Calculated properties

Crystal; Case; Method; Remark; Result
Hf(OMe)4 adsorbed on bare TiN(100); coverage 0.86 per nm², intact; rev-vdW-DF2; -; closest bonding distance of adsorbate Hf to surface N 1.99 angstrom
Hf(HCl)NCl3 adsorbed on Hf/N-terminated HfN(100); -; rev-vdW-DF2; the program warned about an electronic state; "shortest interfacial Hf–N bond, adsorbate Hf to surface N 2.19 angstrom; shortest bond from adsorbate Hf to surface Hf 3.01 angstrom; shortest interfacial Cl–Hf bond, adsorbate Cl to surface Hf 2.60 angstrom; shortest interfacial N–Hf bond, adsorbate N to surface Hf 1.97 angstrom; largest Hf-Cl bond length inside the adsorbate 2.81 angstrom; chlorine–hydrogen bond length in the adsorbate 1.31 angstrom"